I-4 Ni3P (100)/Pm-3m RbCaF3 (100) interface; r2SCAN+rVV10 (remark: this method failed a lab check: work of separation); work of separation (WoS): 0.78 J/m^2
crystalline NbWC2 in contact with a-HfO2, interfacial oxygen 2 nm⁻²; r2SCAN meta-GGA (remark: a learned potential made the glass); Φm,vac (separated metal slab): 5.586 eV; unrelaxed Wad: 3.299 J/m^2
LaRu2/AlSb (110) metal-semiconductor junction; r2SCAN with HSE06 band edges (remark: this method failed its lab check); n-type barrier height: 0.81 eV; p-type barrier height: 0.76 eV
P2/c MgWO4 (110)/Fd-3m Lu2Sn2O7 (110) interface; r2SCAN+rVV10; work of separation (WoS): 1.19 J/m^2; closest atomic contact across the interface: 2.01 Å; interface dipole Δ: 0.86 eV
I41/amd YSi2(001) on I-42d ZnSnAs2(110); r2SCAN+rVV10; closest atomic contact across the interface: 2.37 Å; interface dipole Δ: -0.14 eV
Pm-3m TbHg(110) on Fm-3m CaF2(110); r2SCAN+rVV10 with HSE06 band edges (remark: this method failed a lab check: a barrier's change between two metals on one substrate; 4f levels left out); n-type barrier height: 1.50 eV; p-type barrier height: 7.99 eV
Ru (0001)–β-gallia-type Ga2O3 (010) interface; r2SCAN+rVV10 with HSE06 band edges (remark: the interface didn't stay intact); n-type barrier height: 1.12 eV
NiAl (110)–baddeleyite-type HfO2 (001) interface; r2SCAN+rVV10; equilibrium interfacial distance d0: 1.76 Å
Ti5Si3(10-11) film on Si(001) substrate, Zr on the Ti site at the interface, 1.69×10¹⁴ cm⁻²; r2SCAN meta-GGA (remark: the contact is strongly strained; an idealized interface; this method failed its lab check); dopant energy at the interface relative to that in bulk Ti5Si3: -0.31 eV
Pm-3m NbO (100)/R-3m Ba2PCl (10-14) interface; r2SCAN+rVV10 (remark: this method failed a lab check: work of separation); work of separation (WoS): 1.15 J/m^2
Re(0001) on TiO2(101) (rutile structure); r2SCAN+rVV10 with HSE06 band edges; n-type barrier height: 0.60 eV
NiSi/Si (111) metal-semiconductor junction, with segregated S; r2SCAN with HSE06 band edges (remark: this method failed its lab check); n-type barrier height: 0.52 eV; p-type barrier height: 0.60 eV